Calculations on a free-standing (010) film of 6 cation layers cut from antipolar orthorhombic (Pbca) Hf0.5Zr0.5O2 (indexed on a 10.0 × 5.2 × 5.1 Å cell, Hf and Zr in alternate planes, with 5 H2O taken up on each face per 51 Å² cell) with one-shot HSE06 on r2SCAN+rVV10 orbitals and geometries (remark: not checked against measurements) yield an energy with respect to the bulk monoclinic (P21/c) phase and isolated H2O at 0 K of 21.0 meV per cation and a total energy of the corresponding bulk phase relative to the bulk m-phase (P21/c) of 54.8 meV per cation. With r2SCAN on r2SCAN+rVV10 geometries, we obtain for a free-standing (-111) slab of monoclinic (P21/c) HfO2 with 3 cation layers (with 4 H2O taken up on each face per 44 Å² cell) (remark: not checked against measurements) an energy with respect to the bulk monoclinic (P21/c) phase and isolated H2O at 0 K of -192.0 meV per cation. Calculations on a freestanding (110)-oriented tetragonal ZrO2 (P42/nmc) thin film with a thickness of 6 cation layers (indexed on a 3.6 × 3.6 × 5.2 Å cell, with 3 H2O taken up on each face per 26 Å² cell) with HSE06 on r2SCAN+rVV10 geometries (remark: not checked against measurements) yield an energy with respect to the bulk monoclinic (P21/c) phase and isolated H2O at 0 K of -7.5 meV per cation and a total energy of the corresponding bulk phase relative to the bulk m-phase (P21/c) of 95.3 meV per cation.